First-principles data

DFT-r2SCAN gives an O atom (bonded to 3 Ga; 3.62 Å from the defect) at interstitial H (charge +1; as a hydroxyl; nearest metals Ga at 2.3 Å, In at 2.4 Å, Ga at 2.5 Å, In at 2.7 Å and Ga at 2.8 Å) in a-InGaO (In:Ga = 1:5) (remark: such values missed their lab check; a learned potential made the glass; the sign means little, as η is near 1) a C_Q(¹⁷O) of 5.00 MHz and an asymmetry parameter of the nuclear quadrupole interaction of 0.97.
r²SCAN with semicore states gives an O atom (bonded to 2 Ga and 1 Zn at 1.83 to 1.97 Å) in amorphous Ga-Zn oxide (Ga:Zn = 1:1) (defect-free, quenched sample 7) (remark: such values missed their lab check; a learned potential made the glass) a C_Q(¹⁷O) of 5.78 MHz.
DFT-r2SCAN predicts that an O atom (bonded to 3 Ga; 3.02 Å from the defect) at an O vacancy holding one H (charge +1; as H on metal; the missing O was bonded to 2 Ga and 1 Zn; nearest metals Ga at 1.6 Å, Zn at 2.3 Å, Ga at 2.8 Å, Ga at 2.8 Å and Ga at 3.2 Å) in a-GaZnO (Ga:Zn = 5:1) (remark: such values missed their lab check; a learned potential made the glass) has a C_Q(¹⁷O) of 6.34 MHz and an asymmetry parameter of the nuclear quadrupole interaction of 0.12.
LAK on r²SCAN geometries predicts that an O atom (bonded to 2 Ga and 1 Zn; 2.81 Å from the defect) at interstitial H (charge -1; as H on metal; nearest metals Ga at 1.5 Å, Ga at 2.5 Å, Ga at 2.8 Å, Ga at 3.0 Å and Ga at 3.1 Å) in a-GaZnO (Ga:Zn = 2:1) (remark: such values missed their lab check; a learned potential made the glass; usually not the lowest form at this charge) has a C_Q(¹⁷O) of 4.42 MHz.
LAK on r²SCAN geometries gives an O atom (bonded to 1 In, 1 Ga and 1 Zn; 2.66 Å from the defect) at interstitial H (charge -1; as H on metal; nearest metals Zn at 1.7 Å, Zn at 1.8 Å, Zn at 1.9 Å, Ga at 3.5 Å and In at 3.5 Å) in amorphous 2:1:3 indium-gallium-zinc oxide (remark: such values missed their lab check; a learned potential made the glass; usually not the lowest form at this charge; includes a lasting rearrangement of the glass) a C_Q(¹⁷O) of 4.74 MHz.